Computed values

compound & space group & case & functional & remark & result \\
\hline
H-covered 2×2 GaP(001) surface & - & reaction Ga(CH3)3(g) + H* → Ga(CH3)2* + CH4(g) (exchange with a surface group; the molecule's C atom bonds to the surface group's H atom, and the rest of the molecule stays on the surface) at a surface P atom, one hydrogen atom per dimer, 1.18 nm² surface cell & HSE06-D3(BJ)//r²SCAN+rVV10 & not checked against measurements & E$_{ads}$ before reaction (negative = bound) -1.06 eV; net reaction energy including product desorption, from separated reactants to separated products -0.92 eV; reaction energy ΔE, separated reactants → adsorbed products (before desorption) -1.12 eV; desorption energy of the gas-phase product 0.20 eV \\
SrCu2Sb2 & P4/nmm & r2SCAN structure & r²SCAN + Boltzmann transport with a constant relaxation time & this method missed its lab check on Hall coefficients for a constant mean free path; so anisotropic that a polycrystal's value can lie far from the mean & ordinary Hall coefficient R$_0$ at 295 K in a weak field parallel to a (negative for electron-like carriers) 5.79 ×10⁻¹⁰ m³/C; low-field ordinary Hall coeff. (295 K, B ∥ c, n-type negative) 1.48 ×10⁻¹⁰ m³/C; direction-averaged initial slope dρ_H/dB of the ordinary Hall resistivity at 295 K (negative if electron-like) 4.35 ×10⁻¹⁰ m³/C \\
interstitial H in amorphous In-Ga-Zn oxide (In:Ga:Zn = 4:1:1) & - & 174-atom sample no. 7, Fermi level at the conduction band minimum, against ½H2 & HSE & a learned potential made the glass; not checked against measurements; includes a lasting rearrangement of the glass & formation energy of a hydroxyl with two nearby trapped electrons at the most stable site in charge state -1 0.34 eV \\
bond-breaking step N$_2$H$_4$* → NH$_2$NH* + hydrogen adatom on ruthenium (0001) with a preadsorbed NH density of 9.8 nm⁻² & - & 1.02 nm² surface supercell & harmonic transition-state theory on r²SCAN+rVV10//rev-vdW-DF2 & the same calculation in rev-vdW-DF2 missed its lab check on clean surfaces' barriers; the layer rearranges into a higher form than its reference, and a lower one may exist & log10 of the forward rate constant in s⁻¹ at 200 °C 2.5; log10 of the forward rate constant in s⁻¹ at 300 °C 4.4; log10 of the forward rate constant in s⁻¹ at 400 °C 5.8; log10 k$_b$ (s⁻¹ per site, unit coverages) at 300 °C 7.0; log10 γ (reaction probability per gas-phase collision with the surface, no blocking by the layer, 300 °C) -4.3 \\
wurtzite GaN with Mg on 16.7% of the cation sites and Zr on 16.7% of the cation sites & - & stress-free, one quasi-random Ga32Mg8Zr8N48 cell & r²SCAN+rVV10 & not checked against measurements & a 3.287 Å; unit-cell dimension along the c axis 5.208 Å \\
the gas-phase reaction InMe3 + H2S → InMe2(SH) + CH4 & - & - & transition-state theory on ωB97M-V//PBE0-D3(BJ) & not checked against measurements; the barrier from the reactants' complex may be much higher & lg(k′/s⁻¹) at 200 °C and 100 Pa coreactant partial pressure, pseudo-first-order -2.5; lg(k′/s⁻¹) at 300 °C and 100 Pa coreactant partial pressure, pseudo-first-order -1.6; lg(k′/s⁻¹) at 400 °C and 100 Pa coreactant partial pressure, pseudo-first-order -0.9 \\
first intermediate in the aqueous cleavage of the Si-Si bond of SiH2(OH)-SiF3 (a cluster model of silicon) by water & - & 3 further explicit waters, in pure water, associative path; at this point: adduct & B3LYP-D4/C-PCM & - & length of the Si–Si bond to the leaving group 2.413 Å \\
gas-phase reaction AlH2(OiPr) → AlH(OiPr) + H & - & - & PBE0-D3(BJ) & not checked against measurements & BDE at 298 K 332.5 kJ/mol; ΔrS(298 K, 1 bar) 117 J/(mol K) \\